Computed values

r2SCAN+rVV10 gives palladous chloride (PdCl2) [C2/m] a ΔHf of -0.67 eV per atom. Experiment gives PdCl2 (phase not stated) a formation enthalpy of -41 kcal/mol (298 K).

r²SCAN predicts that K2PtTe2 [Immm] has a mass per unit volume of 5.37 g/cm3, an energy above the convex hull of competing phases of -45 meV atom⁻¹ and an E_coh of 3.35 eV per atom.